ωB97X-D3(BJ) predicts that the gas-phase proton-transfer reaction Ru(OH)F₄ + H₂O → Ru(OH)₂F₃ + HF has a Ru-O distance (new bond in the first product) of 1.79 Å, a Ru-O Mayer bond order (new bond in the first product) of 1.15, a Hirshfeld charge on the Ru in the first product of 0.90 e, a H-F distance (new bond in the second product) of 0.93 Å and a H-F Mayer bond order (new bond in the second product) of 0.97.

ωB97X-D3(BJ) gives the gas-phase protolysis Ru(CH3)Cp(CO)2 + CH3OH → Ru(CH3O)(CH3)(CO)2 + CpH a Ru-O distance (new bond in the first product) of 1.88 Å, a Ru-O Mayer bond order (new bond in the first product) of 0.66, a Hirshfeld charge on the Ru in the first product of 0.44 e, a H-C distance (new bond in the second product) of 1.11 Å and a H-C Mayer bond order (new bond in the second product) of 0.92.